Calculations on AgTlInAlF6 (F-43m) with HISS (remark: doubtful: the cell and its end members may not have kept one structure) yield an AgTl2AlF6–AgIn2AlF6 mixing energy (Fm-3m endmembers as reference) of -0.053 meV/atom.